Simulation summary

According to HSE06 + spin-orbit coupling, the MgSSe (68.75% Se)–CdSTe (31.25% Te) heterointerface, (001) orientation, at the in-plane lattice constant of CdS0.6875Te0.3125 has an electron barrier from the first layer into the second of -1.21 eV, a hole barrier from the first layer into the second of -0.946 eV, a calculated first layer's gap of 3.46 eV and a calculated second layer's gap of 1.31 eV. According to HSE06 + spin-orbit coupling, the AlAs–In0.25Ga0.75As0.5P0.5 heterointerface, (001) orientation, at the in-plane lattice constant of GaAs has an electron barrier from the first layer into the second of -0.0587 eV, a hole barrier from the first layer into the second of -0.356 eV, a calculated first layer's gap of 1.97 eV and a calculated second layer's gap of 1.56 eV.